* RhCo4 (space group I4/m), (110) surface, 4.0 Å film: RPBE WF 3.68 eV